At the r2SCAN level, monoclinic Sr2AlSi (#11) shows a unscreened plasma energy of free electrons of 2.06 eV, a least unscreened plasma energy over polarisations of 1.34 eV, a lowest plasmon of 11.43 eV, a sunlight absorbed by an opaque piece of 59 %, a daylight through a 10 nm film of 36 % and a width of hyperbolic range of 0.04 eV. At the r2SCAN level, monoclinic Sc6PSe2S3 (#12) shows a unscreened plasma energy of free electrons of 3.42 eV, a least unscreened plasma energy over polarisations of 2.82 eV, a lowest plasmon of 11.27 eV, a plasmonic quality −ε1/ε2 at 633 nm of 0.79, a sunlight absorbed by an opaque piece of 44 % and a daylight through a 10 nm film of 75 %. According to r2SCAN, RhPdCu3 (Cm) has a unscreened plasma energy of free electrons of 4.18 eV, a least unscreened plasma energy over polarisations of 3.27 eV, a plasmonic quality −ε1/ε2 at 633 nm of 0.68, a sunlight absorbed by an opaque piece of 29 %, a daylight through a 10 nm film of 22 % and a width of hyperbolic range of 0.00 eV. According to r2SCAN, Mg2AgZn2 (C2/c) has a unscreened plasma energy of free electrons of 6.61 eV, a least unscreened plasma energy over polarisations of 6.34 eV, a lowest plasmon of 11.28 eV, a plasmonic quality −ε1/ε2 at 633 nm of 0.95, a sunlight absorbed by an opaque piece of 21 % and a daylight through a 10 nm film of 16 %. According to r²SCAN+rVV10, AlTeSe4 (P2/m) has a unscreened plasma energy of free electrons of 2.91 eV, a least unscreened plasma energy over polarisations of 1.82 eV, a lowest plasmon of 18.90 eV, a sunlight absorbed by an opaque piece of 64 %, a daylight through a 10 nm film of 37 % and a width of hyperbolic range of 0.00 eV. According to r2SCAN, cubic RhPdP (#216) has a unscreened plasma energy of free electrons of 5.42 eV, a lowest plasmon of 21.04 eV, a plasmonic quality −ε1/ε2 at 633 nm of 0.27, a sunlight absorbed by an opaque piece of 43 %, a daylight through a 10 nm film of 34 % and a mean interband ε2 from 800 to 2500 nm of 22. At the r2SCAN level, cubic TiNbVIr (#216) shows a unscreened plasma energy of free electrons of 5.15 eV, a lowest plasmon of 13.48 eV, a plasmonic quality −ε1/ε2 at 633 nm of 0.05, a sunlight absorbed by an opaque piece of 32 %, a daylight through a 10 nm film of 12 % and a mean interband ε2 from 800 to 2500 nm of 70. According to r2SCAN, LaRu4P12 (Im-3) has a unscreened plasma energy of free electrons of 1.56 eV, a lowest plasmon of 18.28 eV, a sunlight absorbed by an opaque piece of 59 %, a daylight through a 10 nm film of 28 % and a mean interband ε2 from 800 to 2500 nm of 7.9. According to r2SCAN, tetragonal Ca2MgRh2 (#127) has a unscreened plasma energy of free electrons of 3.20 eV, a lowest plasmon of 7.92 eV, a sunlight absorbed by an opaque piece of 47 %, a daylight through a 10 nm film of 28 %, a width of hyperbolic range of 0.00 eV and a mean interband ε2 from 800 to 2500 nm of 21. According to r2SCAN, rhombohedral Ca2Ni3Cu (#166) has a unscreened plasma energy of free electrons of 3.60 eV, a least unscreened plasma energy over polarisations of 3.49 eV, a lowest plasmon of 9.10 eV, a plasmonic quality −ε1/ε2 at 633 nm of 0.51, a sunlight absorbed by an opaque piece of 38 % and a daylight through a 10 nm film of 31 %. According to r2SCAN, rhombohedral Rh2ZnSn4 (#166) has a unscreened plasma energy of free electrons of 5.35 eV, a least unscreened plasma energy over polarisations of 3.52 eV, a lowest plasmon of 14.68 eV, a plasmonic quality −ε1/ε2 at 633 nm of 0.18, a sunlight absorbed by an opaque piece of 38 % and a daylight through a 10 nm film of 31 %. According to r2SCAN, tetragonal Ba4SrAg5 (#123) has a unscreened plasma energy of free electrons of 4.17 eV, a least unscreened plasma energy over polarisations of 4.01 eV, a lowest plasmon of 6.74 eV, a sunlight absorbed by an opaque piece of 48 %, a daylight through a 10 nm film of 42 % and a width of hyperbolic range of 0.00 eV. At the r2SCAN level, orthorhombic ScCu6Al6 (#71) shows a unscreened plasma energy of free electrons of 5.34 eV, a least unscreened plasma energy over polarisations of 4.77 eV, a lowest plasmon of 16.05 eV, a plasmonic quality −ε1/ε2 at 633 nm of 0.15, a sunlight absorbed by an opaque piece of 36 % and a daylight through a 10 nm film of 22 %. At the r2SCAN level, Cu11Sb3 (Amm2) shows a unscreened plasma energy of free electrons of 4.69 eV, a least unscreened plasma energy over polarisations of 3.73 eV, a lowest plasmon of 15.53 eV, a plasmonic quality −ε1/ε2 at 633 nm of 0.28, a sunlight absorbed by an opaque piece of 34 % and a daylight through a 10 nm film of 19 %. According to r2SCAN, orthorhombic Pt6Cu5Sn (#65) has a unscreened plasma energy of free electrons of 6.12 eV, a least unscreened plasma energy over polarisations of 5.86 eV, a plasmonic quality −ε1/ε2 at 633 nm of 0.25, a sunlight absorbed by an opaque piece of 35 %, a daylight through a 10 nm film of 25 % and a width of hyperbolic range of 0.00 eV. At the r2SCAN level, orthorhombic Sr3Cu8Zn3 (#71) shows a unscreened plasma energy of free electrons of 4.35 eV, a least unscreened plasma energy over polarisations of 2.52 eV, a lowest plasmon of 10.57 eV, a plasmonic quality −ε1/ε2 at 633 nm of 1.2, a sunlight absorbed by an opaque piece of 29 % and a daylight through a 10 nm film of 40 %. According to r2SCAN, rhombohedral Sc3AgZn8 (#160) has a unscreened plasma energy of free electrons of 3.23 eV, a least unscreened plasma energy over polarisations of 2.76 eV, a lowest plasmon of 12.59 eV, a plasmonic quality −ε1/ε2 at 633 nm of 0.60, a sunlight absorbed by an opaque piece of 36 % and a daylight through a 10 nm film of 29 %. According to r2SCAN, monoclinic Sr2GeSi2 (#12) has a unscreened plasma energy of free electrons of 3.01 eV, a least unscreened plasma energy over polarisations of 1.65 eV, a lowest plasmon of 12.67 eV, a sunlight absorbed by an opaque piece of 54 %, a daylight through a 10 nm film of 35 % and a width of hyperbolic range of 0.00 eV. According to r2SCAN, cubic YbGa (#221) has a unscreened plasma energy of free electrons of 4.66 eV, a lowest plasmon of 12.59 eV, a sunlight absorbed by an opaque piece of 38 %, a daylight through a 10 nm film of 22 % and a mean interband ε2 from 800 to 2500 nm of 39. At the r2SCAN level, tetragonal SrAg2GaAl (#129) shows a unscreened plasma energy of free electrons of 5.61 eV, a least unscreened plasma energy over polarisations of 4.49 eV, a lowest plasmon of 10.37 eV, a plasmonic quality −ε1/ε2 at 633 nm of 1.4, a sunlight absorbed by an opaque piece of 24 % and a daylight through a 10 nm film of 37 %. According to r2SCAN, Ca4MgRh (C2/c) has a unscreened plasma energy of free electrons of 3.10 eV, a least unscreened plasma energy over polarisations of 3.00 eV, a lowest plasmon of 9.39 eV, a plasmonic quality −ε1/ε2 at 633 nm of 1.1, a sunlight absorbed by an opaque piece of 33 % and a daylight through a 10 nm film of 50 %. At the r2SCAN level, ScCoB (Pnma) shows a unscreened plasma energy of free electrons of 3.45 eV, a least unscreened plasma energy over polarisations of 1.15 eV, a lowest plasmon of 8.58 eV, a sunlight absorbed by an opaque piece of 45 %, a daylight through a 10 nm film of 24 % and a width of hyperbolic range of 0.11 eV. According to r2SCAN, hexagonal Zr5Ga3S (#193) has a unscreened plasma energy of free electrons of 2.35 eV, a least unscreened plasma energy over polarisations of 2.18 eV, a lowest plasmon of 17.03 eV, a sunlight absorbed by an opaque piece of 48 %, a daylight through a 10 nm film of 26 % and a width of hyperbolic range of 0.00 eV. According to r2SCAN, orthorhombic Sc2Zr (#63) has a unscreened plasma energy of free electrons of 2.88 eV, a least unscreened plasma energy over polarisations of 2.09 eV, a lowest plasmon of 8.18 eV, a plasmonic quality −ε1/ε2 at 633 nm of 0.04, a sunlight absorbed by an opaque piece of 43 % and a daylight through a 10 nm film of 21 %. According to r2SCAN, Pd3Ga (I4/mcm) has a unscreened plasma energy of free electrons of 4.47 eV, a plasmonic quality −ε1/ε2 at 633 nm of 0.08, a sunlight absorbed by an opaque piece of 39 %, a daylight through a 10 nm film of 20 %, a width of hyperbolic range of 0.00 eV and a mean interband ε2 from 800 to 2500 nm of 36. According to r2SCAN, Ta2Ir3B5 (Imm2) has a unscreened plasma energy of free electrons of 4.13 eV, a least unscreened plasma energy over polarisations of 2.53 eV, a sunlight absorbed by an opaque piece of 43 %, a daylight through a 10 nm film of 19 %, a width of hyperbolic range of 0.00 eV and a mean interband ε2 from 800 to 2500 nm of 31. According to r2SCAN, tetragonal HfTiIn2 (#123) has a unscreened plasma energy of free electrons of 3.45 eV, a lowest plasmon of 13.91 eV, a sunlight absorbed by an opaque piece of 46 %, a daylight through a 10 nm film of 28 % and a mean interband ε2 from 800 to 2500 nm of 29. According to r2SCAN, HfZr2AuN (P4/mmm) has a unscreened plasma energy of free electrons of 3.89 eV, a least unscreened plasma energy over polarisations of 3.67 eV, a lowest plasmon of 3.72 eV, a width of clear window above plasmon of 0.00 eV, a sunlight absorbed by an opaque piece of 48 % and a daylight through a 10 nm film of 20 %. According to r2SCAN, TmV6Sn6 (P6/mmm) has a unscreened plasma energy of free electrons of 2.05 eV, a least unscreened plasma energy over polarisations of 1.83 eV, a lowest plasmon of 16.87 eV, a sunlight absorbed by an opaque piece of 47 %, a daylight through a 10 nm film of 30 % and a width of hyperbolic range of 0.00 eV. At the r2SCAN level, monoclinic Pd2Pt4Au (#12) shows a unscreened plasma energy of free electrons of 5.00 eV, a least unscreened plasma energy over polarisations of 4.35 eV, a plasmonic quality −ε1/ε2 at 633 nm of 1.1, a sunlight absorbed by an opaque piece of 22 %, a daylight through a 10 nm film of 20 % and a width of hyperbolic range of 0.00 eV. According to r2SCAN, tetragonal Co2Sc3B2N3 (#139) has a unscreened plasma energy of free electrons of 3.01 eV, a least unscreened plasma energy over polarisations of 2.28 eV, a lowest plasmon of 11.82 eV, a sunlight absorbed by an opaque piece of 57 %, a daylight through a 10 nm film of 37 % and a width of hyperbolic range of 0.00 eV. According to r2SCAN, orthorhombic Y4NiIr3 (#47) has a unscreened plasma energy of free electrons of 4.84 eV, a least unscreened plasma energy over polarisations of 4.23 eV, a lowest plasmon of 10.98 eV, a plasmonic quality −ε1/ε2 at 633 nm of 0.63, a sunlight absorbed by an opaque piece of 38 % and a daylight through a 10 nm film of 45 %.